First-principles data

W Σ5(310) grain boundary with substitutional Si at the tight site / r2SCAN / segregation energy per defect: -0.0260 eV / GB excess volume: 1.14 Å / resistance-area product: 2.020 fΩ m²
Σ3 (111) twin boundary in copper with one host atom replaced by silicon at the spacious site and one removed from the crowded site per 2 boundary unit cells / PET-MAD (a learned potential) / segregation energy per defect: -0.0202 eV / specific grain-boundary energy: 1.69 J m⁻² / GB excess volume: 1.85 Å
Ir Σ11(113) GB with C segregated to interstitial site 1 in a 2× supercell / r2SCAN (VASP, on a learned potential's structure, mesh ang: 32) / segregation energy per defect: -0.803 eV / specific grain-boundary energy: 0.0935 J m⁻²
Mo Σ5(310) GB with interstitial S (site 1) in a 3× supercell / PET-MAD (a learned potential) / segregation energy per defect: -2.56 eV / GB excess volume: 0.410 Å
(20-23) ruthenium grain boundary (form 2) containing an interstitial sulfur impurity at position 1 / PET-MAD (a learned potential) / segregation energy per defect: -1.52 eV / GB excess volume: 0.483 Å
Ru (10-12) GB with a vacancy at the compressed site (2× supercell) / PET-MAD (a learned potential) / segregation energy per defect: -0.961 eV / specific grain-boundary energy: 1.34 J m⁻² / GB excess volume: 0.222 Å
Σ11(113) grain boundary in Ir with substitutional O at the loose site in a 2-fold supercell / PET-MAD (a learned potential) / segregation energy per defect: -0.0983 eV / specific grain-boundary energy: 0.387 J m⁻² / GB excess volume: 0.724 Å
(10-14) grain boundary in Ru, second form, with C in hole 2 and its tight atom taken out / PET-MAD (a learned potential) / segregation energy per defect: -1.22 eV / specific grain-boundary energy: 1.48 J m⁻² / GB excess volume: 0.514 Å